First-principles data

| Crystal | Symmetry | Case | Functional | Remark | Result |
|---|---|---|---|---|---|
| Ti4B3C | Pm | +2.4% biaxial strain in the (001) plane | PET-OMAD-S (machine-learned potential) | - | strain energy 16.69 meV atom⁻¹; average in-plane stress (tensile positive) 10.68 GPa |
| Ta2NbVO10 | Pm, #6 | (100) in-plane biaxial strain of +2% | GGA-PBE | - | strain energy 12.85 meV atom⁻¹; average in-plane stress (tensile positive) 7.466 GPa |
| ordered CdS0.6Se0.4 | R3m, #160 | -0.75% uniaxial strain parallel to [0001] | Stillinger-Weber (force field) | - | strain energy 0.457 meV atom⁻¹; uniaxial normal stress (compression negative) -0.757 GPa |
| CoCuAl2 | P4/mmm | -3% uniaxial strain along [001] | MACE-MPA-0 (machine-learned potential) | - | strain energy 4.133 meV atom⁻¹; uniaxial normal stress (compression negative) -3.815 GPa |
| Nb2CuAl | Pmmm, #47 | (001) in-plane biaxial strain of +2% | rev-vdW-DF2 | doubtful | strain energy 8.763 meV atom⁻¹ |
| ordered NiP0.5As0.5 | P-6m2, #187 | (0001) in-plane biaxial strain of +3% | PET-OMAD-S (machine-learned potential) | - | strain energy 16.62 meV atom⁻¹; average in-plane stress (tensile positive) 6.606 GPa |
| TaW2MoN4 | P-3m1, #164 | (0001) in-plane biaxial strain of -0.8% | MACE-MPA-0 (machine-learned potential) | - | strain energy 3.544 meV atom⁻¹; average in-plane stress (tensile positive) -7.115 GPa |
| SiO2 (silica) | P6322, #182 | (10-10) in-plane biaxial strain of -1.2% | non-SCC DFTB (tight binding) | - | strain energy 0.715 meV atom⁻¹; average in-plane stress (tensile positive) -0.624 GPa |
| In2PtBi2 | C2/c, #15 | (001) in-plane biaxial strain of +1.2% | GGA-PBE | - | strain energy 2.019 meV atom⁻¹; average in-plane stress (tensile positive) 0.995 GPa |
| PbSi4C4Sn | P3m1, #156 | (0001) in-plane biaxial strain of +2.4% | rev-vdW-DF2 | doubtful | strain energy 17.00 meV atom⁻¹ |
| SrRuO3 | I4/mcm | +1.5% uniaxial strain along [100] | PET-OMat-S (machine-learned potential) | - | strain energy 1.429 meV atom⁻¹; uniaxial normal stress (compression negative) 2.392 GPa |
| LiLa4CuO8 | Cmmm | +2.4% uniaxial strain along [100], other dimensions held | PET-MAD-S 1.6 (machine-learned potential) | - | strain energy 4.775 meV atom⁻¹; uniaxial normal stress (compression negative) 4.802 GPa |